| compound | symmetry | system | theory | result |
|---|---|---|---|---|
| Ba$_{2}$ZnN$_{2}$ | I4/mmm, no. 139 | (110) face | HSE06, with the vacuum from r²SCAN+rVV10 | ionisation energy calculated with HSE06 3.21 eV; EA (HSE06) 1.97 eV |
| PbHg(BO$_{3}$)$_{2}$ | R$\bar{3}$, no. 148 | (10$\bar{1}$4) face | HSE06, with the vacuum from r²SCAN+rVV10 | ionisation energy calculated with HSE06 7.90 eV; EA (HSE06) 5.77 eV |
| A-type Sc$_{2}$O$_{3}$ | - | (0001) face | HSE06, with the vacuum from r²SCAN | ionisation energy calculated with HSE06 7.77 eV; EA (HSE06) 2.61 eV |
| Te$_{5}$O$_{12}$F$_{6}$ | P$\bar{3}$, no. 147 | (0001) face | HSE06, with the vacuum from r²SCAN+rVV10 | ionisation energy calculated with HSE06 10.80 eV; EA (HSE06) 7.37 eV |
| TlHgAsS3 | Cmce | (001) surface | HSE06, with the vacuum from r²SCAN+rVV10 | ionisation energy calculated with HSE06 4.98 eV; HSE06 electron affinity of the most stable surface 2.91 eV |
| antifluorite PtK₂Cl₆ (111) | - | - | HSE06, with the vacuum from r²SCAN+rVV10 | ionisation energy calculated with HSE06 7.75 eV; HSE06 electron affinity of the most stable surface 4.64 eV |
| Sc$_{5}$Sn$_{4}$O$_{8}$F$_{7}$ | C2/m, no. 12 | (100) face | HSE06, with the vacuum from r²SCAN+rVV10 | ionisation energy calculated with HSE06 5.23 eV; EA (HSE06) 2.58 eV |
| CuAlTe$_{2}$ | I$\bar{4}$2d, no. 122 | (110) face | HSE06, with the vacuum from r²SCAN+rVV10 | ionisation energy calculated with HSE06 5.42 eV; EA (HSE06) 3.16 eV |
| PbVO$_{3}$Cl | C2/m, no. 12 | (001) face | HSE06, with the vacuum from r²SCAN+rVV10 | ionisation energy calculated with HSE06 7.57 eV; HSE06 electron affinity of the most stable surface 4.89 eV |
| BiO(IO$_{3}$) | Pca2$_{1}$, no. 29 | (010) face | HSE06, with the vacuum from r²SCAN+rVV10 | ionisation energy calculated with HSE06 6.58 eV; HSE06 electron affinity of the most stable surface 2.90 eV |
| Bi$_{2}$ThO$_{4}$S | R$\bar{3}$m, no. 166 | (10$\bar{1}$4) face, against: water | HSE06, with the vacuum from r²SCAN+rVV10 | ionisation energy calculated with HSE06 5.71 eV; EA (HSE06) 2.67 eV |